Calculated properties

With r2SCAN+rVV10, we obtain for the (111) surface of NbBr4 (C2/m) (remark: perhaps lowered by a distortion) a surface energy per unit area of 0.19 J m-2. With DFT (r2SCAN), we obtain for Y2Ir2Si (C2/c) a formation energy from the elements of -1.04 eV/atom. With Boltzmann equation in the hybrid HSE06, we obtain for Zn3BeS4 (R3m) (temperature: 300) a mean phonon thermal conductivity at room temperature from Boltzmann transport with the HSE06 hybrid functional of 16.91 W m-1 K-1, a lowest principal lattice thermal conductivity (LTC) at room temperature from an HSE06 phonon BTE calculation of 15.87 W m-1 K-1, a highest-to-lowest directional ratio of lattice thermal conductivity κl at room temperature obtained by solving the BTE with HSE06 of 1.10, an average phonon broadening relative to mode frequency at room temperature from the BTE with the HSE06 hybrid functional of 1.30 % and a relative coherence contribution to the lattice thermal conductivity at room temperature (BTE, HSE06) of 2.00 %. With r2SCAN+rVV10, we obtain for orthorhombic BaCdSe2 (Pnma) a G of 21 GPa and a modulus of elasticity in tension of 53 GPa. With DFT (r2SCAN), we obtain for hexagonal Sr5Al6 (P-6m2) a formation energy from the elements of -0.26 eV/atom. With DFT (r2SCAN), we obtain for the (11-1) surface of Na2PO3 (C2/m) a surface energy per unit area of 0.40 J m-2. With TASK, we obtain for tetragonal Cu2MgSiS4 (I-42m) a calculated Eg^dir − Eg (TASK) of 0.00 eV. Calculations on Ti5Al2C2N (R-3m) with DFT (r2SCAN) yield a r2SCAN electron-phonon resistivity at room temperature in the lowest-resistivity direction, including any SOC correction of 22.21 micro-ohm cm. Measurements on As2Te2Se (amorphous) find an optical gap of 0.89 eV (optical absorption edge). Calculations on rhombohedral As2Te2Se (R-3m) with hybrid DFT (HSE06) yield a calculated band gap of 0.82 eV. With a learned potential, at 300 K with vibrations, on a structure that the potential relaxed and DFT didn't, we obtain for Al2Si2O7 (C2/c) a vibrationally corrected equilibrium volume at room temperature (machine learning interatomic potential) of 10.47 A^3/atom. With DFT (r2SCAN), we obtain for monoclinic wolframite scandium niobate a mean sound velocity (Debye average) of 4.20 km s⁻¹, a maximum speed of sound in any direction of 8.53 km s⁻¹, a minimum sound velocity over all directions of 2.83 km s⁻¹, a polycrystalline specific acoustic impedance ρv_L of 36.1 MRayl and a minimum lattice thermal conductivity at room temperature (Cahill model) of 1.28 W m-1 K-1. Calculations on trigonal SrGe4O9 (P321) with TASK yield a calculated Eg^dir − Eg (TASK) of 0.00 eV.